First-principles data

PBEsol run on Ru2FeSn (Fm-3m), point defect Fe_{Sn}[0], relative to the pure elements, supercell of 32 atoms finished: E_form = 1.1 eV
HSE06@PBE run on Al2B3N5 (Imm2) finished: calculated electronic band gap = 4.5 eV
PBEsol run on Sn, (110) film, about 10 Å thick, with germanium in place of the outermost tin finished: avg. NN distance r_NN = 2.826 Å, thickness t measured between outermost atomic centres = 7.640 Å, distance from a substituted site to the nearest host atom in the film = 2.761 Å
PBEsol run on Si3GeC2 (Cc), (010) surface, 15.2 Å film finished: avg. NN distance r_NN = 1.958 Å, film thickness measured between the outermost atomic centers = 14.59 Å, minimum interatomic distance = 1.783 Å